Computed values

Hf2S4Se2Sn in P3m1, P = 0.5 GPa / HSE06+D3 / average volume per atom 23.4 Å³/atom
Al2HgTe4 in P-42m / SCAN0 / average volume per atom 31.9 Å³/atom
Ca2O6SbY in Fm-3m / MACE-MPA-0 (machine-learned potential) / average volume per atom 14.4 Å³/atom
PtS2Se2Sn in Pm / SG4 / calculated minimum direct band gap 0.702 eV